Simulation summary

crystal, space group, theory, largest screened d-shell local moment in the paramagnetic phase [Bohr magnetons], maximum equal-time d-shell moment [Bohr magnetons], mass enhancement m*/m
orthorhombic NiRuIrMgC, Pmmm, PBEsol+DMFT, 0.216, 1.468, 1.336